Simulation summary

B2 TaMo by DFT (PBEsol) -> density 14.07 g/cm³, mean distance to the nearest neighbour 2.769 Å, lattice constant a 3.197 Å, mean distance from the Mo site to its 8 nearest neighbours 2.769 Å